Calculated properties

low-cristobalite SiO2(101) (single-silanol coverage: 4.9 nm⁻²), band of the rock of CH3 bonded to C (mixed with the wag of CH2 bonded to C and Mo; the lower in wavenumber of 2 such; one mode per cell) at the reacting site after the step O-MoCl4* + BEt3 → O-MoEtCl3* + BEt2Cl (earlier: MoCl5 binds at O-H and loses Cl as HCl), 1.6 nm² per periodic cell | PBEsol (remark: not checked against measurements; the product may have lower forms) | IR intensity per cell with the field normal to the surface 6.2 km/mol